First-principles data

We ran HSE on the Sr$_{Zr}$ defect in monoclinic ZrO$_2$ in P2$_1$/c (charge -1, spin 1/2, about C1 symmetry, nucleus: Zr with 7 O at 2.05 to 2.26 Å, 6.83 Å from the atom with the most spin) (remark: this charge is never the stable one; the isotropic part lacks core polarization) and found that its axial ⁹¹Zr hyperfine coupling b (A∥ = a + 2b) is -0.24 MHz.